formula  symmetry  system  method  remark  result
initially bare amorphous HfO2, then modified (O replaced by 2 F: 2.5 per nm²)  -  recoil ejection of HfF from the surface, kick along the outward normal to the group HfF as a whole with ligands that it shared with its neighbours, which has 3 Hf-O, 3 Hf-F and 1 F-Hf bonds to the surface and whose Hf lies 2.83 Å below the highest atom, 1.19 nm² cell at 0 K, one trajectory after a recoil of 17.96 eV, the departing fragment being the kicked atoms with any ligands that hung on them, less any that have broken away  r2SCAN molecular dynamics  may be off, as the trajectory didn't conserve energy well; a learned potential made the glass  kinetic energy of the leaving fragment in the normal direction, t = 151.44 fs 2.02 eV; kinetic energy of the leaving fragment in the normal direction, t = 198.04 fs 0.93 eV; kinetic energy of the leaving fragment in the normal direction, t = 262.64 fs 1.01 eV; kinetic energy of the leaving fragment in the normal direction, t = 310.01 fs 1.39 eV; kinetic energy of the leaving fragment in the normal direction, t = 361.48 fs 0.57 eV
Si1 Ta2  I4/mcm, #140  free-standing (101) slab, 0.78 nm thick,, 12 atomic layers thick, terminated on each side by Ta 0.34 Å above the next Si plane before relaxation, current in the [1-1-1] direction at 300 K  PBEsol + non-self-consistent spin-orbit coupling on rescaled r2SCAN geometries  not checked against measurements  ballistic conductance per unit width 3.26 G₀/nm; ballistic conductance per unit cross-sectional area 0.325 ×10¹⁵ S/m²; per-area ballistic conductance ratio (G/A)/(G/A)_bulk 1.10; electrical conductivity normalized to the bulk value for the same constant relaxation time 0.539
amorphous In-Ga-Zn oxide (In:Ga:Zn = 4:1:1)  -  In atom (bonded to 5 O; 3.12 Å from the defect) at interstitial H (charge +1; as a hydroxyl; nearest metals Zn at 2.4 Å, Ga at 2.5 Å, In at 2.6 Å, In at 2.8 Å and In at 2.9 Å)  HSE06 on r2SCAN geometries  such values missed their lab check, which had only other elements; a learned potential made the glass  ¹¹⁵In nuclear quadrupole coupling constant (C_Q) 110 MHz
amorphous indium zinc oxide with an atomic In:Zn ratio of 1:2  -  O atom (bonded to 2 In and 2 Zn; 3.16 Å from the defect) at an O vacancy holding two H (charge 0; as two H on metals; the missing O was bonded to 2 In and 2 Zn; nearest metals In at 2.1 Å, Zn at 2.2 Å, Zn at 2.4 Å, In at 2.8 Å and Zn at 3.0 Å)  r²SCAN  not checked against measurements; a learned potential made the glass; includes a lasting rearrangement of the glass; with the core hole its sign may differ  initial-state O 1s core-level binding energy shift relative to the O average in the defect-free film 0.19 eV; initial-state ΔBE(O 1s) vs. the same atom without the defect 0.13 eV
clean Ir(111) surface  -  band of the symmetric C-H stretch of CH3 bonded to Ir (one mode per cell) at the reacting site after the step SiMe3* → SiMe2* + Me* (earlier: SiMe3(NMe2) dissociates at its bond to NMe2), 1.0 nm² per periodic cell  PBEsol  not checked against measurements; the product may have lower forms  per-cell infrared absorption intensity for light polarized normal to the surface 5.2 km/mol
isolated Ga atom on free-standing monolayer 1H-MoS2 with one ring bounded by three vacant S columns  -  -  HSE06+rVV10 on r2SCAN+rVV10 geometries  the same calculation in r2SCAN+rVV10 missed its lab check  E_sheet + E_free atom − E_sheet+atom at the most stable site 3.79 eV; saddle-point energy for permeation relative to the free atom -2.88 eV; energy of the lowest-energy site referenced to the adatom on the pristine sheet -2.28 eV; transition-state energy for passing through the sheet, relative to an adatom on the pristine sheet -1.37 eV
reaction Cu(hfac)(vtms)* → Cu(vtms)* + hfac* on Al-terminated θ-CuAl2(001) precovered with 13.7 H per nm²  -  1.83 nm² cell, hfac: hexafluoroacetylacetonate, vtms: vinyltrimethylsilane, SiC5H12  harmonic transition-state theory on rev-vdW-DF2  this method missed its lab check on clean surfaces' barriers; the surface itself rearranges; the layer rearranges into a higher form than its reference, and a lower one may exist; may include a further rebuilding of the surface; may be too fast, as any rise to the separated fragments isn't counted  base-10 logarithm of the reaction probability per incident gas molecule at 300 °C, if not blocked by the layer 0.0
a free-standing (010) film of 12 cation layers cut from θ (C2/m) Al2O3  -  indexed on a 11.8 × 2.9 × 5.6 Å cell, bare  r2SCAN+rVV10  not checked against measurements  mean QTAIM charge of the cations in cation plane 1 from the surface (top and bottom averaged) 2.49 e; mean QTAIM charge of the cations in cation plane 2 from the surface (top and bottom averaged) 2.49 e; mean QTAIM charge of the cations in cation plane 3 from the surface (top and bottom averaged) 2.51 e; mean QTAIM charge of the cations in cation plane 4 from the surface (top and bottom averaged) 2.50 e; mean QTAIM charge of the cations in cation plane 5 from the surface (top and bottom averaged) 2.50 e; mean QTAIM charge of the cations in cation plane 6 from the surface (top and bottom averaged) 2.50 e
Nb1 Si2  P6_222, #180  P interstitial (P_i), most favorable position, P surrounded by 4 Si and 4 Nb atoms, supplied by PH3 decomposition with H2 evolution  RPBE on rescaled r2SCAN geometries  not checked against measurements  solution energy without ZPE correction 3.18 eV; ZPE-corrected solution energy (ZPE from r2SCAN) 3.02 eV
initial complex formed between Al(NH2)F2 and NH3 in the gas phase before protolytic cleavage to Al(NH2)2F and HF  -  multiplicity = 1  ωB97X-D3(BJ)  -  Al–F separation for the bond that undergoes scission in the reaction 1.68 angstrom; Mayer bond order of the Al–F bond broken in the reaction 1.04; H–N separation for the bond that undergoes scission in the reaction 1.02 angstrom; Mayer bond order of the H–N bond broken in the reaction 0.96; aluminum–nitrogen distance for the bond that the reaction forms 2.02 angstrom; Mayer bond order (MBO) of the Al–N bond created during the reaction 0.56
rutile SnO2  P4_2/mnm, #136  Al-Sb pair (Al_Sn–Sb_Sn), charge +1, spin 1/2, about C1 symmetry, nucleus: O with 1 Al at 2.12 Å and 2 Sn at 2.22 Å, with the most spin  DD-PBE0 on HSE06 geometries  -  ¹⁷O isotropic hyperfine coupling constant -51.5 MHz; ¹⁷O dipolar hyperfine coupling T (A∥ = a_iso + 2T) -130 MHz; ¹⁷O quadrupolar coupling constant CQ -12.9 MHz; site spin magnetisation (Voronoi-cell integration) 0.885 electrons
AlN:Mg,Hf (16.7 and 16.7 cat%, respectively), layered hexagonal structure with the layers fixed flat  -  epitaxially strained to the (0001) plane of the wurtzite phase at +2% biaxial strain, single Al32Mg8Hf8N48 SQS  r2SCAN+rVV10  -  cell volume divided by the number of cation sites 20.83 Å3; axial ratio c/a 1.338; in-plane film stress, averaged over the two in-plane directions (tensile > 0) -14.7 GPa
In-Ga-Zn oxide (amorphous, 1:4:1 metal atomic ratio)  -  O atom (bonded to 2 In, 1 Ga and 1 Zn at 1.85 to 2.34 Å), undefected host, quenched structure no. 5  r²SCAN  such values missed their lab check; a learned potential made the glass  NQCC C_Q for ¹⁷O 3.62 MHz; EFG asymmetry parameter η 0.89
α-quartz GeO2  P3121  vacancy of Ge, net spin 0 μB at charge -2 and 1 μB at charge -3, in a metastable form at charge -2  HSE06  one charge is never the lowest (negative U); an unsure charge correction  ΔQ in the one-dimensional configuration coordinate diagram (-2/-3) 19.54 amu^½ Å; largest shift in atomic position between the relaxed -2 and -3 charge states 1.63 angstrom
diamond cubic Si  Fd-3m  Ga on Si's site next to interstitial Ni, charge 0, spin 1/2, about Cs symmetry, nucleus: Si with 4 Si at 2.34 to 2.36 Å, 4.51 Å from the atom with the most spin, mean of 2 alike  HSE06  the isotropic part lacks core polarization  isotropic part of the ²⁹Si hyperfine tensor -16.0 MHz; b(²⁹Si) (A∥ = a + 2b) -3.11 MHz
the gas-phase protolysis Sc(OH)2Cl + H2O → Sc(OH)3 + HCl  -  -  collision-limit rate theory on ωB97M-V//ωB97X-D3(BJ)  this method missed its lab check on rates; no saddle was found, and the real rate may be far lower; a structure keeps a stray imaginary mode  log10 of the upper-bound bimolecular rate constant in cm³/(molecule·s) at 100 °C (high-pressure limit) -16.3; log10 of the upper-bound bimolecular rate constant in cm³/(molecule·s) at 200 °C (high-pressure limit) -14.8; log10 of the upper-bound bimolecular rate constant in cm³/(molecule·s) at 300 °C (high-pressure limit) -13.8; log10 of the upper-bound bimolecular rate constant in cm³/(molecule·s) at 400 °C (high-pressure limit) -13.1
AlN(10-10) with 1 ML NH2 atop surface Al and 1 ML H atop surface N (one per site)  -  band of the rock of NH2 bonded to Al (mixed with the wag of NH2 bonded to Al and Hf; the higher in wavenumber of 2 such; 2 modes per cell) at the reacting site before the step N-H* + N-Hf(NH2)3* → (N)2Hf(NH2)2* + NH3 (earlier: HfCl4 binds at N-H and loses Cl as HCl, then NH3 replaces the grafted group's Cl with NH2, releasing HCl (three times)), 0.9 nm² per periodic cell  r2SCAN+rVV10  -  intensity-weighted harmonic frequency ΣI_iω_i/ΣI_i 793 cm^-1; harmonic wavenumber with deuterium substituted for hydrogen 605 cm^-1
isolated Sn(ads) at step B (triangular microfacet) of Ru(0001)  -  -  RPBE  -  adatom energy at the step bottom relative to the terrace -0.562 eV
In3AlAs4  P-43m  Bi on Al's site, an ordered alloy  r2SCAN+rVV10 with HSE06 band edges  -  E_ZPL (hole capture, initial charge 0) 0.65 eV; relaxation energy for hole capture in charge state 0 0.10 eV; 300 K emission peak width (FWHM) for capture of a VBM hole by the 0 charge state 0.17 eV
bixbyite In2O3  Ia-3, #206  Ti-vacancy pair (Ti_In–V_In), In sites: CN = 6 to O, d_avg = 2.18 Å, and CN = 6 to O, d_avg = 2.19 Å, M = 2 μB (q = +2), 1 μB (q = +1)  HISS  the same atoms are lower as another defect; this method missed its lab check  ε(2+/+) − Ev 1.08 eV; Ec − ε(2+/+) 2.47 eV
BN  F-43m  Mg on B's site, in its lowest form at each charge  HSE06  not checked against measurements  minimum principal component of the elastic dipole tensor, charge state +1, Fermi level at the valence band maximum (positive for expansion) 23.1 eV; middle principal elastic dipole moment at charge +1, Fermi level at VBM (sign convention: positive expands the crystal) 23.9 eV; highest elastic dipole principal value for the defect with charge +1, Fermi level at the top of the valence band (expansion positive) 28.3 eV
Al3 Os2  I4/mmm, #139  free-standing (110) slab, 0.44 nm thick,, 2-layer slab at 300 K, current in the [1-1-1] direction  PBEsol on rescaled r2SCAN geometries  not checked against measurements  ballistic conductance per unit width 2.60 G₀/nm; ballistic conductance per unit cross-sectional area 0.458 ×10¹⁵ S/m²; per-area ballistic conductance ratio (G/A)/(G/A)_bulk 1.48; electrical conductivity normalized to the bulk value for the same constant relaxation time 1.10
cubic BP  -  Re substituting for B (Re_B)  HSE06  -  distance between Re and its nearest neighbor P in the +1 charge state 2.18 angstrom; off-centre displacement of the Re atom at charge +1 0.12 angstrom; distance between Re and its nearest neighbor P in the 0 charge state 2.17 angstrom; off-centre displacement of the Re atom at charge 0 0.03 angstrom
alpha-quartz SiO2  P3221  Mg on Si's site next to interstitial Na, charge 0, spin 1/2, about C1 symmetry, nucleus: O with 2 Si at 1.62 Å, 2.6 Å from the atom with the most spin  PBEsol on HSE06 geometries  -  ¹⁷O isotropic hyperfine coupling constant -7.53 MHz; ¹⁷O dipolar hyperfine coupling T (A∥ = a_iso + 2T) -8.24 MHz; ¹⁷O quadrupolar coupling constant CQ -4.82 MHz; site spin magnetisation (Voronoi-cell integration) 0.049 electrons
amorphous In-Ga-Zn oxide (In:Ga:Zn = 5:1:6)  -  In atom (with a share of the trapped electrons; neighbours O at 2.11, 2.14, 2.23 and 2.51 Å; nearest metal Zn at 2.83 Å; 1.56 Å from the defect) at an O vacancy with one H 3.3 Å away (charge -1; as H on metal; the missing O was bonded to 2 In and 2 Zn; the metals nearest to the vacant site are In at 1.6 Å, Zn at 1.8 Å, Zn at 2.0 Å, Zn at 2.3 Å and Zn at 3.6 Å)  LAK ΔSCF on r2SCAN geometries  not checked against measurements; a learned potential made the glass; it may ionize in a larger cell; metals trap two of the electrons, and in HSE06 such forms are almost never as stable as charge +1; without the cell's charged background, about 0.2 eV higher per unit of positive charge  XPS chemical shift ΔEb of the In 3d level relative to its mean in the defect-free film -0.36 eV
Si2CN4  Aea2  Re on C's site  DD-RSH-CAM  -  distance between Re and its nearest neighbor N in the +3 charge state 1.67 angstrom; off-centre displacement of the Re atom at charge +3 2.06 angstrom; distance between Re and its nearest neighbor N in the +2 charge state 1.68 angstrom; off-centre displacement of the Re atom at charge +2 1.06 angstrom; distance between Re and its nearest neighbor N in the +1 charge state 1.69 angstrom; off-centre displacement of the Re atom at charge +1 1.07 angstrom
amorphous In-Ga-Zn oxide (In:Ga:Zn = 1:2:1)  -  Ga atom (bonded to 4 O; 2.77 Å from the defect) at interstitial H (charge +1; as a hydroxyl; nearest metals Zn at 2.2 Å, Zn at 2.6 Å, Ga at 2.7 Å, Ga at 2.8 Å and In at 2.9 Å)  HSE06 on r2SCAN geometries  such values missed their lab check; a learned potential made the glass  ⁷¹Ga quadrupolar coupling constant C_Q 26.0 MHz
clean TiC(100) surface with an adsorbed Pd_4 cluster  -  prior to any reaction with the substrate  PBEsol  the same calculation in r2SCAN+rVV10 missed its lab check  E(heaped or upright) − E(flat-lying) 1.13 eV
LiF(100)  -  ligand transfer F* + SiF2Cl2 → Cl* + SiF3Cl, which hands Cl to a top Li atom (originally bonded to 5 F), 1.18 nm² cell  ωB97M-V//r2SCAN+rVV10  not checked against measurements  reactant adsorption energy before reaction (negative means binding) -0.40 eV; net reaction energy including product desorption, relative to the separated reactants -0.29 eV; final-state energy before desorption, relative to the separated reactants -0.57 eV; reaction energy of the product desorption step 0.29 eV
clean Co(0001) surface  -  C atom (bonded to 3 H and N; one of 6 alike) of intact adsorbed SiH(NMe2)3, surface concentration Γ = 1.19 nm⁻²  r2SCAN ΔSCF on r2SCAN+rVV10 geometries  not checked against measurements; at best metastable, as a reacted form is lower  initial-state part of the C 1s shift (relative to C bonded to 3 H and N in gaseous SiH(NMe2)3, after adding the adsorbate-free surface's work function) 1.51 eV
amorphous indium zinc oxide with an atomic In:Zn ratio of 2:1  -  In atom (bonded to 6 O; 2.83 Å from the defect) at interstitial H (charge -1; as a hydroxyl; nearest metals In at 2.4 Å, In at 2.5 Å, Zn at 2.6 Å, In at 2.7 Å and In at 2.8 Å)  r²SCAN  such values missed their lab check, which had only other elements; a learned potential made the glass; it may ionize in a larger cell; metals trap two of the electrons, and in HSE06 such forms are almost never as stable as charge +1; includes a lasting rearrangement of the glass  ¹¹⁵In nuclear quadrupole coupling constant (C_Q) 161 MHz; EFG asymmetry parameter η 0.19
bare Ta(110)  -  ordered monolayer of the phosphonic acid C10H6F17O3P (R-PO(OH)2 → RPO3* + H2, R = 1H,1H,2H,2H-perfluorodecyl)  rev-vdW-DF2  this kind of calculation missed its lab check  packing density with the lowest energy per molecule among 2.61, 3.26 and 3.72 3.26 molecules/nm²